Simulation summary

- adsorbate-free Ni(111) surface, ordered monolayer of the alkyne C12H5F17 (R-C≡CH → RCC* + ½ H2, R = 1H,1H,2H,2H-perfluorodecyl), 1-molecule cell, 2.4 molecules/nm²: r2SCAN+rVV10 on rev-vdW-DF2 geometries (remark: not checked against measurements) average reaction energy per adsorbate (uncoated surface and gas as reference, negative = favourable) -2.79 eV, substrate work function before coating 5.01 eV
- (001) face of bare monoclinic ZrO2, ordered monolayer of the amine C10H6F17N (R-NH2 → RNH2*, R = 1H,1H,2H,2H-perfluorodecyl), 2-molecule cell, 2.48 molecules/nm²: optB88-vdW on rev-vdW-DF2 geometries (remark: not checked against measurements; the surface may rebuild to a lower form; includes a rearrangement of the surface) average reaction energy per adsorbate (uncoated surface and gas as reference, negative = favourable) -2.59 eV
- bare α-Al2O3(1-102), ordered monolayer of the phosphonic acid C4H11O3P (R-PO(OH)2 → RPO3H* + H*, R = butyl, H* on a surface anion), 2.74 molecules per nm², 2 per cell: r2SCAN+rVV10 on rev-vdW-DF2 geometries (remark: not checked against measurements; protons moved, so the layer isn't quite the equation's product) average reaction energy per adsorbate (uncoated surface and gas as reference, negative = favourable) -4.63 eV
- adsorbate-free Pt(111) surface, ordered monolayer of the amine C12H27N (R-NH2 → RNH2*, R = dodecyl), 1-molecule cell, 3.75 molecules/nm²: rev-vdW-DF2 (remark: not checked against measurements) average reaction energy per adsorbate (uncoated surface and gas as reference, negative = favourable) -2.07 eV, area-normalised energy of reaction between the uncoated substrate and the vapour (negative when exothermic) -7.7 eV/nm², substrate work function before coating 5.99 eV
- bare Al(111), ordered monolayer of the carboxylic acid C19H38O2 (R-COOH → RCOO* + ½ H2, R = octadecyl), 4.84 molecules per nm², 1 per cell: r2SCAN+rVV10 on rev-vdW-DF2 geometries (remark: not checked against measurements; a thicker slab binds a little more weakly) average reaction energy per adsorbate (uncoated surface and gas as reference, negative = favourable) -3.21 eV
- adsorbate-free Ti(0001) surface, ordered monolayer of the carboxylic acid C13H26O2 (R-COOH → RCOO* + ½ H2, R = dodecyl), 2-molecule cell, 3.85 molecules/nm²: rev-vdW-DF2 (remark: not checked against measurements; r2SCAN+rVV10's magnetism here may be an artefact; a carboxylate has bent over, and binds through its carbon too; without spin, though the layer may be magnetic) average reaction energy per adsorbate (uncoated surface and gas as reference, negative = favourable) -5.86 eV, area-normalised energy of reaction between the uncoated substrate and the vapour (negative when exothermic) -22.5 eV/nm²
- bare tetragonal SrTiO3(001), TiO2-ended, ordered monolayer of the phosphonic acid C12H27O3P (R-PO(OH)2 → RPO3H* + H*, R = dodecyl, H* on a surface anion), 2-molecule cell, 2.2 molecules/nm²: BEEF-vdW on rev-vdW-DF2 geometries (remark: not checked against measurements) average reaction energy per adsorbate (uncoated surface and gas as reference, negative = favourable) -3.34 eV
- (0001) face of 4H-SiC fully covered with OH, one on each surface Si atom, ordered monolayer of the aminosilane C14H16F17NSi (O-H* + R-SiMe2(NMe2) → O-SiMe2R* + HNMe2, R = 1H,1H,2H,2H-perfluorodecyl), 1-molecule cell, 3.05 molecules/nm²: r2SCAN+rVV10 on rev-vdW-DF2 geometries (remark: not checked against measurements; on the hexagonally stacked one of this polytype's two terraces; the reference surface relaxed to a lower form) average reaction energy per adsorbate (uncoated surface and gas as reference, negative = favourable) -0.99 eV